Simulation summary

formula & system & method & remark & Hf 4f7/2 binding energy (referenced to the vacuum level of the adsorbate-free surface, calibrated to one measured line) [eV] \\
\hline
hydroxylated monoclinic HfO$_2$ ($\bar{1}$11) facet with 2.3 terminal OH and 2.3 μ-OH groups per nm² & surface Hf atom (bonded to 6 O, and to N of the adsorbate; 1.8 Å below the adsorbate-free surface's top heavy atom) beside intact adsorbed tBuNH2, surface concentration Γ = 0.76 nm⁻² & PBEsol ΔSCF on r2SCAN+rVV10 geometries & its lab check passed, but had no case like this; its calibration, in a metal, may not carry over; less sure for a transition metal in a compound & 21.09 \\